- one In atom on suspended single-layer 1T-HfSe2 with a closest-spaced pair of V_Se, one per face: r2SCAN+rVV10 (remark: this method missed its lab check; may not be converged; the empty opening is metastable) energy relative to the free atom (at the transition state for passing through) -1.57 eV, energy relative to bulk In (at the transition state for passing through) 1.07 eV, energy relative to an adatom on the pristine sheet (at the transition state for passing through) 0.60 eV
- lone Na adatom on a suspended 1T-PtSe2 sheet, one layer thick, with a single Pt vacancy: RPBE on r2SCAN+rVV10 geometries (remark: the same calculation in r2SCAN+rVV10 missed its lab check) energy relative to the free atom (at the transition state for passing through) -1.29 eV, energy relative to an adatom on the pristine sheet (at the transition state for passing through) -0.06 eV
- single Ni atom on S-deficient freestanding monolayer 1H-MoS2, two neighbouring S atoms removed from the top surface: rev-vdW-DF2 on r2SCAN+rVV10 geometries (remark: the same calculation in r2SCAN+rVV10 missed its lab check; the top is a crossing of two electronic states) energy relative to the free atom (at the transition state for passing through) -1.29 eV, energy relative to an adatom on the pristine sheet (at the transition state for passing through) 2.13 eV
- one Au adatom on free-standing monolayer 1H-MoS2 with two S vacancies, one per face at the closest possible separation, under 2% biaxial tensile strain: RPBE on r2SCAN+rVV10 geometries (remark: the same calculation in r2SCAN+rVV10 missed its lab check; the top is a crossing of two electronic states) energy relative to the free atom (at the transition state for passing through) 0.33 eV, energy relative to an adatom on the pristine sheet (at the transition state for passing through) 0.68 eV
- single Ni atom on suspended single-layer 1H-WSe2 with one V_Se in the top face: RPBE on r2SCAN+rVV10 geometries (remark: the same calculation in r2SCAN+rVV10 missed its lab check; the path crosses beside the opening) energy relative to the free atom (at the transition state for passing through) -0.54 eV, energy relative to an adatom on the pristine sheet (at the transition state for passing through) 1.47 eV
- one W atom on free-standing monolayer h-BN with a single B vacancy whose 3 rim atoms are replaced by O: RPBE on r2SCAN+rVV10 geometries (remark: the same calculation in r2SCAN+rVV10 missed its lab check; the top is a crossing of two electronic states) energy relative to the free atom (at the transition state for passing through) 2.34 eV, energy relative to an adatom on the pristine sheet (at the transition state for passing through) 2.23 eV
- one Rh atom on free-standing monolayer 1H-MoS2 with O in place of both S atoms of one column: RPBE on r2SCAN+rVV10 geometries (remark: the same calculation in r2SCAN+rVV10 missed its lab check) energy relative to the free atom (at the transition state for passing through) 1.52 eV, energy relative to an adatom on the pristine sheet (at the transition state for passing through) 3.88 eV
- single Mn atom on suspended single-layer 1H-MoTe2 with one V_Te in the top face: rev-vdW-DF2 on r2SCAN+rVV10 geometries (remark: the same calculation in r2SCAN+rVV10 missed its lab check; the path didn't fully converge) energy relative to the free atom (at the transition state for passing through) -2.23 eV, energy relative to an adatom on the pristine sheet (at the transition state for passing through) -1.66 eV
- one Re atom on free-standing monolayer 1T-SnS2 with two S vacancies, one in each face and as close as they can be: HSE06+rVV10 on r2SCAN+rVV10 geometries (remark: the same calculation in r2SCAN+rVV10 missed its lab check; the top is a crossing of two electronic states; a second code binds it more weakly) energy relative to the free atom (at the transition state for passing through) -3.90 eV
- one Bi atom on substrate-free monolayer 1H-TaS2 with an isolated O_S point defect in the top S sublayer: rev-vdW-DF2 (remark: the same calculation in r2SCAN+rVV10 missed its lab check) energy relative to the free atom (at the transition state for passing through) 2.62 eV, energy relative to bulk Bi (at the transition state for passing through) 5.40 eV, energy relative to an adatom on the pristine sheet (at the transition state for passing through) 4.99 eV
- Pb adatom on a free-standing 1H-TaS2 monolayer with a V_S2 column vacancy (top and bottom S of the same column missing): rev-vdW-DF2 (remark: the same calculation in r2SCAN+rVV10 missed its lab check) energy relative to the free atom (at the transition state for passing through) -1.17 eV, energy relative to bulk Pb (at the transition state for passing through) 1.98 eV, energy relative to an adatom on the pristine sheet (at the transition state for passing through) 2.62 eV
- single Hf atom on freestanding pristine monolayer MoSe2 in the 1H phase: r2SCAN+rVV10 (remark: this method missed its lab check; the top is a crossing of two electronic states; a lower path may be missing; the highest hop lies on one face, not in the crossing) energy relative to the free atom (at the transition state for passing through) -2.01 eV, energy relative to bulk Hf (at the transition state for passing through) 4.67 eV